First-principles data

Compound	System	Theory	Remark	Result
a free-standing (-101) film of 8 cation layers cut from monoclinic (P21/c) ZrO2	with 4 H2O taken up on each face per 35 Å² cell	r2SCAN+rVV10	not checked against measurements	mean bond length in cation layer 1 (counted from the surface, mean of both faces) 2.146 Å; mean bond length in cation layer 2 (counted from the surface, mean of both faces) 2.145 Å; mean bond length in cation layer 3 (counted from the surface, mean of both faces) 2.143 Å; mean bond length in cation layer 4 (counted from the surface, mean of both faces) 2.143 Å
free-standing SnO2(100) thin film (rutile, P42/mnm, 6 cation layers)	biaxial strain ε = -2%, bare surfaces	r2SCAN+rVV10	not checked against measurements	mean bond length in cation layer 1 (counted from the surface, mean of both faces) 2.035 Å; mean bond length in cation layer 2 (counted from the surface, mean of both faces) 2.052 Å; mean bond length in cation layer 3 (counted from the surface, mean of both faces) 2.052 Å
a free-standing (001) film of 6 cation layers cut from tetragonal (P42/nmc) Hf0.5Zr0.5O2	indexed on a 3.6 × 3.6 × 5.2 Å cell, Hf and Zr in alternate planes, with 2 × (O replaced by NH) on each face per 26 Å² cell	r2SCAN+rVV10	not checked against measurements; it may have no barrier to the lower form; only metastable	mean bond length in cation layer 1 (counted from the surface, mean of both faces) 2.100 Å; mean bond length in cation layer 2 (counted from the surface, mean of both faces) 2.131 Å; mean bond length in cation layer 3 (counted from the surface, mean of both faces) 2.140 Å
freestanding (101)-oriented HfO2 thin film 8 cation layers thick, cut from the ferroelectric orthorhombic Pca2_1 phase	polar axis: c, biaxial strain: -1.5%, adsorbates per 35 Å² cell: 1 OH⁻ (positive face) + 1 H⁺ (negative face)	r2SCAN+rVV10	not checked against measurements	mean bond length in cation layer 1 (counted from the polarization's positive face) 2.063 Å; mean bond length in cation layer 2 (counted from the polarization's positive face) 2.151 Å; mean bond length in cation layer 3 (counted from the polarization's positive face) 2.131 Å; mean bond length in cation layer 4 (counted from the polarization's positive face) 2.121 Å; mean bond length in cation layer 5 (counted from the polarization's positive face) 2.121 Å; mean bond length in cation layer 6 (counted from the polarization's positive face) 2.120 Å
free-standing β-Ga2O3 (010) slab (C2/m phase) with 10 cation layers	planes indexed in a 12.2 × 3.0 × 5.8 Å lattice, strained by -2% along both in-plane axes, bare surfaces	r2SCAN+rVV10	not checked against measurements	mean bond length in cation layer 1 (counted from the surface, mean of both faces) 1.840 Å; mean bond length in cation layer 2 (counted from the surface, mean of both faces) 1.876 Å; mean bond length in cation layer 3 (counted from the surface, mean of both faces) 1.916 Å; mean bond length in cation layer 4 (counted from the surface, mean of both faces) 1.915 Å; mean bond length in cation layer 5 (counted from the surface, mean of both faces) 1.916 Å
isolated Al2O3(001) slab of 6 cation layers built from the θ phase (C2/m)	2 HCl adsorbed per side per 34 Å², (2×1) surface unit cell, indices of the 11.8 × 2.9 × 5.6 Å bulk cell	r2SCAN+rVV10	not checked against measurements	mean bond length in cation layer 1 (counted from the surface, mean of both faces) 1.882 Å; mean bond length in cation layer 2 (counted from the surface, mean of both faces) 1.851 Å; mean bond length in cation layer 3 (counted from the surface, mean of both faces) 1.851 Å
free-standing rock-salt (Fm-3m) MgO(110) slab with 10 cation layers	2×2 slab, coverage of 5 H2O per 50 Å² on each face	r2SCAN+rVV10	not checked against measurements	mean bond length in cation layer 1 (counted from the surface, mean of both faces) 2.063 Å; mean bond length in cation layer 2 (counted from the surface, mean of both faces) 2.066 Å; mean bond length in cation layer 3 (counted from the surface, mean of both faces) 2.092 Å; mean bond length in cation layer 4 (counted from the surface, mean of both faces) 2.094 Å; mean bond length in cation layer 5 (counted from the surface, mean of both faces) 2.094 Å
a free-standing (11-20) film of 10 cation layers cut from wurtzite (P63mc) GaN	with 3 H2O taken up on each face per 29 Å² cell	r2SCAN+rVV10	not checked against measurements; some molecules are loosely bound and turn easily; sensitive to the arrangement of H	mean bond length in cation layer 1 (counted from the face with the higher vacuum level) 1.893 Å; mean bond length in cation layer 2 (counted from the face with the higher vacuum level) 1.936 Å; mean bond length in cation layer 3 (counted from the face with the higher vacuum level) 1.951 Å; mean bond length in cation layer 4 (counted from the face with the higher vacuum level) 1.948 Å; mean bond length in cation layer 5 (counted from the face with the higher vacuum level) 1.948 Å; mean bond length in cation layer 6 (counted from the face with the higher vacuum level) 1.948 Å